Formula, Space group, System, Functional, Remark, Energy of formation [eV]
AlCuRh14, P4/mmm, "neutral Al-on-Rh antisite (site 3 of 5), 32-atom cell, from the pure elements", r2SCAN meta-GGA, -, -1.71
Nb2FeB2, P4/mbm, "neutral Nb vacancy, 30-atom cell, from the pure elements", PET-OMat-S (machine-learned potential), -, 4.29
ordered NbAs0.375P0.625, Amm2, "neutral vacant P site (site 1 of 4), 32-atom cell, from the pure elements", OFR2, doubtful: it includes the strain energy of another functional's geometry, 4.42
Au2ScMg, P6_3/mmc, "neutral Mg-on-Sc antisite, 32-atom cell, from the pure elements", r²SCAN+SOC, doubtful: it includes the strain energy of another functional's geometry, 0.98
ordered Sn0.125Ge0.875, P-4m2, "neutral vacant Ge site (site 2 of 4), 32-atom cell, Ge-rich", r2SCAN meta-GGA, -, 2.01
AlMoSr4O8, Cmmm, "neutral interstitial Al, 28-atom cell, from the pure elements", DFT (PBEsol), -, 2.26
AlGa6N7, Cm, "neutral vacant N site (site 1 of 7), 28-atom cell, from the pure elements", HSE06 hybrid DFT, doubtful: it includes the strain energy of another functional's geometry, 4.08
ordered SnS0.5Se1.5, P3m1, "neutral Sn-on-S antisite (site 1 of 2), 36-atom cell, from the pure elements", r²SCAN+D3(BJ), -, 1.99
AuPd4Pt3, C2/m, "neutral vacant Pt site (next to 8 Pd and 4 Pt), 32-atom cell, from the pure elements", HSE06 hybrid DFT, doubtful: it includes the strain energy of another functional's geometry, 1.38
ordered AlP0.5As0.5, P-4m2, "neutral vacant As site, 32-atom cell, from the pure elements", DFT (PBEsol), -, 3.65
WTaS2Se2, P3m1, "neutral vacant Ta site, 24-atom cell, from the pure elements", r²SCAN+D3(BJ), -, 4.34
GaAg14Ge, Amm2, "neutral interstitial Ga, 32-atom cell, from the pure elements", WC, doubtful: it includes the strain energy of another functional's geometry, 1.68